{"compound": "HLaTe", "space_group": "P6_3/mmc, No. 194", "method": "DFT (PBE)", "V/N [A^3/atom]": 22.9}
{"compound": "MnO4Os", "space_group": "P2_1/c, No. 14", "method": "r2SCAN+U", "D_calc [g cm⁻³]": 7.98, "total DOS at the Fermi energy [per eV per atom]": 0.24}
{"compound": "BaCsP6Sb", "space_group": "P2_1/m, No. 11", "system": "no spin", "method": "r2SCAN+rVV10", "V/N [A^3/atom]": 31.6}
{"compound": "2H-barium cobaltite", "method": "r2SCAN+U", "D_calc [g cm⁻³]": 6.13, "decomposition energy ΔEd (compound minus competing phases) [meV/atom]": -31, "measured": "density = 6.1 g/cm³ (BaNiO3 type)"}
{"compound": "CsRbS2Te", "space_group": "Pmn2_1, No. 31", "method": "hybrid DFT (HSE06)", "calculated minimum direct band gap [eV]": 1.82}
{"compound": "covellite CuS", "space_group": "P63/mmc", "method": "r2SCAN+rVV10", "heat of formation [eV/atom]": -0.28, "measured": "formation enthalpy = -53.1 kJ/mol (298 K)"}
{"compound": "Ca2NiO4", "space_group": "I4/mmm, No. 139", "method": "hybrid DFT (HSE06)", "calculated electronic band gap [eV]": 0.00}
{"compound": "Cs3F9Fe2", "space_group": "P6_3/mmc, No. 194", "method": "r2SCAN+U", "heat of formation [eV/atom]": -2.87}
{"compound": "CrGeO4", "space_group": "I4_1/a, No. 88", "system": "transition: Curie", "method": "PBE force theorem, mean field", "Curie point from molecular-field theory with force-theorem exchange constants [K]": 394}
{"compound": "wurtzite CoO", "space_group": "P63mc", "method": "r2SCAN+U", "bulk modulus B0 [GPa]": 144, "measured": "CoO (rock salt, Fm-3m): bulk modulus = 180.93 GPa (single crystal, 295 K, adiabatic, Hill average, ultrasonic pulse)"}
{"compound": "triclinic FeVO4", "space_group": "P-1", "method": "hybrid DFT (HSE06)", "calculated electronic band gap [eV]": 3.61, "measured": "optical gap = 2.1 eV"}
{"compound": "Pd3S4Se2", "space_group": "C2/c, No. 15", "method": "DFT (r2SCAN)", "V/N [A^3/atom]": 22.6}
{"compound": "MgAgSn", "space_group": "F-43m", "method": "DFT (PBE)", "D_calc [g cm⁻³]": 5.93, "atomization energy per atom [eV/atom]": 2.56, "total DOS at the Fermi energy [per eV per atom]": 0.36}
{"compound": "Th3NiSi", "space_group": "Pmc21", "method": "DFT (r2SCAN)", "V/N [A^3/atom]": 24.7}
{"compound": "AsBiCs2Pd", "space_group": "P2_1/m, No. 11", "method": "DFT (r2SCAN)", "heat of formation [eV/atom]": -0.56}
{"compound": "(C4H8S2)(Br2)", "space_group": "P-1, No. 2", "method": "r2SCAN+D4", "calculated electronic band gap [eV]": 1.83}
{"compound": "EuP2Zn2", "space_group": "P-3m1, No. 164", "method": "DFT (r2SCAN)", "V/N [A^3/atom]": 19.7}
{"compound": "AsCsP2Zn4", "space_group": "P4/mmm, No. 123", "method": "DFT (r2SCAN)", "heat of formation [eV/atom]": -0.41}
{"compound": "SrFe2Sb2", "space_group": "I4/mmm", "method": "DFT (r2SCAN)", "net magnetic moment μ [μ_B/atom]": 0.00}
{"compound": "Br3I3Rb2", "space_group": "Pmn2_1, No. 31", "method": "G0W0 with spin-orbit coupling", "calculated electronic band gap [eV]": 3.67}
{"compound": "CrOTe2Y", "space_group": "C2/m, No. 12", "method": "DFT (r2SCAN)", "D_calc [g cm⁻³]": 6.33, "decomposition energy ΔEd (compound minus competing phases) [meV/atom]": 118, "atomization energy per atom [eV/atom]": 4.74, "total DOS at the Fermi energy [per eV per atom]": 0.23}
{"compound": "Mg3I2Cl4", "space_group": "C2/m", "method": "r2SCAN+rVV10", "heat of formation [eV/atom]": -1.87}
{"compound": "CaRu2Si2", "space_group": "I4/mmm, No. 139", "method": "DFT (PBE)", "D_calc [g cm⁻³]": 5.79, "decomposition energy ΔEd (compound minus competing phases) [meV/atom]": -196, "atomization energy per atom [eV/atom]": 5.62, "total DOS at the Fermi energy [per eV per atom]": 0.31}
{"compound": "As3BrHg2", "space_group": "C2/c, No. 15", "method": "hybrid DFT (HSE06)", "calculated minimum direct band gap [eV]": 1.82}